DFT results

Task: estimate the DFT-PBEsol result for the (100) surface of MnFeHfSi2 (I-4m2) (7.4 Å film).
Answer: density of states within about 0.2 eV of the Fermi level 0.843 states/eV per atom, spin polarisation near the Fermi level -9.82 % and largest spin moment on one atom 2.708 μB

Q: What does DFT-PBEsol give for the (100) surface of Ti3Al (I4/mmm) (5.9 Å film)?
A: The density of states within about 0.2 eV of the Fermi level is 1.473 states/eV per atom.

Q: What does r2SCAN+rVV10 give for the (10-10) surface of intermetallic BaAu5 (No. 191) (4.0 Å slab) (remark: doubtful)?
A: The density of states within about 0.2 eV of the Fermi level is 0.354 states/eV per atom.

Q: What does r2SCAN+SOC give for the (110) surface of intermetallic Hf8Sn (No. 139) (13.4 Å slab)?
A: The density of states within about 0.2 eV of the Fermi level is 1.429 states/eV per atom.